oxygen on Re(0001) at +6.5% strain by HSE06 (VASP, free layers: 2, layers: 4) → adsorption energy of atomic oxygen at 1/4 monolayer coverage -4.11 eV, change in work function at a coverage of 1/4 monolayer 0.13 eV